Computed values

Formula & Space group & System & Theory & Longest Ti–X distance (X = first-shell neighbor) [Å] & avg. transverse strain εT [%] \\
\hline
WTiO4 & Cmmm & +1% uniaxial strain along [001] & DFT-PBEsol & 1.995 & -0.301 \\